First-principles data

Ca2 Cu1 Mg2, (11$\bar{2}$0)-oriented film, ≈8-Å-thick layer, indices in the ordered crystal's lattice basis by DFT (r2SCAN) → calculated band gap 0.00 eV
HfTiC2, (100) film, about 10 Å thick ({110} on the underlying cubic axes), with Mo for the outermost Ti by HISS → calculated band gap 0.00 eV